Hf2Cu3Ga (R-3m) by PET-OMat-S (machine-learned potential) => bulk elastic modulus 129 GPa
Cr2MoFe6Si3 (Immm) by MACE-MPA-0 (machine-learned potential) => enthalpy of formation -0.24 eV/atom
CuFePtNi3 (P4mm) by GGA-PBEsol => total magnetic moment per atom 0.76 μB/atom
Na2TaNbO6 (Imm2) by HSE06 hybrid DFT => computed minimum vertical band gap 3.671 eV